When rhombohedral Cd2Zn2S3Te (R3m, #160) (-3% equibiaxial strain in (0001)) is calculated with r2SCAN, the strain energy per atom is 14.70 meV/atom and the average in-plane stress (σxx + σyy)/2 (tensile > 0) is -3.303 GPa.